Computed values

compound  space group  system  theory  result
monoclinic H₆InGaN₂F₆  Cm  (001) in-plane biaxial strain of -2%  mBJ  CBM effective mass 0.70 m_e
tetragonal IrMn₂Al₃ intermetallic  P4/mmm  -  optPBE-vdW  average volume per atom 13.2 A^3/atom